Simulation summary

W4Mo (space group C2/m), +1.6% biaxial strain in the (100) plane; PBE; density of electronic states g(E) within roughly 0.2 eV on either side of the Fermi level 0.494 states/eV per atom; strain energy per atom 13.12 meV atom⁻¹; mean in-plane stress σ∥ (positive = tensile) 8.006 GPa
Bi2VSr (space group I4/mmm, #139); optB88-vdW; density of electronic states g(E) within roughly 0.2 eV on either side of the Fermi level 0.545 states/eV per atom; near-EF spin polarization 45.45 %; maximum atom-resolved spin moment 2.550 μ_B
SnPbSr2O6 (space group P4/mmm, #123); LDA (remark: doubtful); density of electronic states g(E) within roughly 0.2 eV on either side of the Fermi level 0.026 states/eV per atom
Cu3PBi (space group Pmm2, #25); PBEsol; density of electronic states g(E) within roughly 0.2 eV on either side of the Fermi level 0.368 states/eV per atom
MnCo2Pd (space group P4mm), +3% uniaxial strain along [110]; PBE; density of electronic states g(E) within roughly 0.2 eV on either side of the Fermi level 0.751 states/eV per atom; mean carrier speed at the Fermi energy 2.856 10⁵ m/s; near-EF spin polarization -52.46 %; maximum atom-resolved spin moment 3.444 μ_B
BeAu (space group P213, #198); PBEsol+SOC; density of electronic states g(E) within roughly 0.2 eV on either side of the Fermi level 0.225 states/eV per atom
Si2CGe (space group Cm); rSCAN (remark: doubtful: the k-mesh, or the interpolation on it, may be too coarse); density of electronic states g(E) within roughly 0.2 eV on either side of the Fermi level 0.099 states/eV per atom
Sn4C3Ge (space group P3m1), -1.5% biaxial strain in the (11-20) plane; LDA; density of electronic states g(E) within roughly 0.2 eV on either side of the Fermi level 0.134 states/eV per atom; strain energy per atom 5.456 meV atom⁻¹; mean in-plane stress σ∥ (positive = tensile) -3.501 GPa
CuAg2Co (space group Pmm2, #25), at a pressure of 9 GPa; PBEsol; density of electronic states g(E) within roughly 0.2 eV on either side of the Fermi level 0.900 states/eV per atom; near-EF spin polarization -65.53 %; maximum atom-resolved spin moment 1.546 μ_B
NbPF (space group Cmmm, #65), uniaxial strain ε = -2.4% along [010]; vdW-DF; density of electronic states g(E) within roughly 0.2 eV on either side of the Fermi level 0.465 states/eV per atom
Cu2NiCo2 (space group P3m1, #156), uniaxial strain ε = +1.5% along [0001]; r2SCAN; density of electronic states g(E) within roughly 0.2 eV on either side of the Fermi level 0.698 states/eV per atom; near-EF spin polarization -60.17 %; maximum atom-resolved spin moment 1.909 μ_B
PdAg3Cu2Sn2 (space group Pm); vdW-DF-cx; density of electronic states g(E) within roughly 0.2 eV on either side of the Fermi level 0.306 states/eV per atom